Calculated properties

formula  space group  theory  L* value  a* coordinate in CIELAB color space  CIELAB b*  chroma in the CIE L*a*b* colour space
YNi6Zn6  Immm  r2SCAN  83  2  8  8